First-principles data

Crystal	System	Theory	Remark	Adsorption energy before reaction (negative if bound) [eV]
otherwise H-covered Si(110)	reaction SnCl2(g) → SnCl2* (addition to dangling bonds; the Sn atom bridges the two sites) at two bonded surface atoms (bare Si and bare Si), 1.25 nm² cell	rev-vdW-DF2//r2SCAN+rVV10	not checked against measurements; one of the step's bonds has already formed	-0.96